Simulation summary

1. trigonal Be2Ni2P (space group P3m1): DFT (r2SCAN) compression modulus 174 GPa
2. cubic Al3Au4 (space group Im-3m): DFT (PBEsol) total magnetic moment per atom 0.0 μ_B/atom